{"formula": "Ti3SiN2", "sg": "P63/mmc", "xc": "r2SCAN", "3d orbital population per Ti atom (occupied states)": 2.7, "centroid of the occupied Ti 3d PDOS (EF = 0) [eV]": -3.33, "3p orbital population per Si atom (occupied states)": 2.9, "centroid of the occupied Si 3p PDOS (EF = 0) [eV]": -3.93, "2p orbital population per N atom (occupied states)": 4.2, "centroid of the occupied N 2p PDOS (EF = 0) [eV]": -5.65}
{"formula": "Al2 Mg1", "sg": "Fd3̄m, No. 227", "xc": "r2SCAN", "3p orbital population per Al atom (occupied states)": 2.5, "centroid of the occupied Al 3p PDOS (EF = 0) [eV]": -3.79}
{"formula": "Bi2 Mg1 O5", "sg": "P2₁/c, No. 14", "xc": "r2SCAN", "6s orbital population per Bi atom (occupied states)": 1.4, "mean energy of the filled bismuth 6s states measured from the valence band edge [eV]": -8.73, "6p orbital population per Bi atom (occupied states)": 1.2, "mean energy of the filled bismuth 6p states measured from the valence band edge [eV]": -3.82, "2p orbital population per O atom (occupied states)": 5.1, "mean energy of the filled oxygen 2p states measured from the valence band edge [eV]": -2.41}
{"formula": "zircon-type scandium arsenate", "xc": "r2SCAN", "2p orbital population per O atom (occupied states)": 5.0, "mean energy of the filled oxygen 2p states measured from the valence band edge [eV]": -2.21}
{"formula": "Hf3 In3 Nb2", "sg": "Immm, No. 71", "xc": "r2SCAN", "5d orbital population per Hf atom (occupied states)": 3.1, "centroid of the occupied Hf 5d PDOS (EF = 0) [eV]": -1.87, "4d orbital population per Nb atom (occupied states)": 4.3, "centroid of the occupied Nb 4d PDOS (EF = 0) [eV]": -1.75, "5s orbital population per In atom (occupied states)": 1.0, "centroid of the occupied In 5s PDOS (EF = 0) [eV]": -6.39}
{"formula": "Co3 La8 Pd2", "sg": "C2/m, No. 12", "xc": "r2SCAN", "4d orbital population per Pd atom (occupied states)": 9.2, "centroid of the occupied Pd 4d PDOS (EF = 0) [eV]": -3.66}
{"formula": "V4Mn5Al", "sg": "P4/mmm", "xc": "r2SCAN", "3d orbital population per V atom (occupied states)": 3.9, "centroid of the occupied V 3d PDOS (EF = 0) [eV]": -1.86, "3d orbital population per Mn atom (occupied states)": 5.8, "centroid of the occupied Mn 3d PDOS (EF = 0) [eV]": -2.54, "3p orbital population per Al atom (occupied states)": 2.7, "centroid of the occupied Al 3p PDOS (EF = 0) [eV]": -3.57}
{"formula": "C₈H₇BrO₂Ru", "sg": "P1̄, No. 2", "xc": "r2SCAN+rVV10", "2p orbital population per O atom (occupied states)": 4.4, "mean energy of the filled oxygen 2p states measured from the valence band edge [eV]": -6.40, "4p orbital population per Br atom (occupied states)": 5.5, "mean energy of the filled bromine 4p states measured from the valence band edge [eV]": -1.44}
{"formula": "Mn1 Rb1 Se2", "sg": "I4̄m2, No. 119", "xc": "r2SCAN+rVV10", "4p orbital population per Rb atom (occupied states)": 6.0, "centroid of the occupied Rb 4p PDOS (EF = 0) [eV]": -10.89, "3d orbital population per Mn atom (occupied states)": 5.3, "centroid of the occupied Mn 3d PDOS (EF = 0) [eV]": -3.04, "4p orbital population per Se atom (occupied states)": 4.9, "centroid of the occupied Se 4p PDOS (EF = 0) [eV]": -2.17}
{"formula": "C₁₁H₁₄N₄O₅", "sg": "P1̄, No. 2", "xc": "r2SCAN+rVV10", "2p orbital population per N atom (occupied states)": 3.3, "mean energy of the filled nitrogen 2p states measured from the valence band edge [eV]": -5.56}
{"formula": "Bi3 O10 P2", "sg": "P1̄, No. 2", "xc": "r2SCAN", "2p orbital population per O atom (occupied states)": 5.0, "mean energy of the filled oxygen 2p states measured from the valence band edge [eV]": -2.79}
{"formula": "Y2MoO3(SeO3)3", "sg": "P-1", "xc": "r2SCAN", "2p orbital population per O atom (occupied states)": 4.8, "mean energy of the filled oxygen 2p states measured from the valence band edge [eV]": -2.70}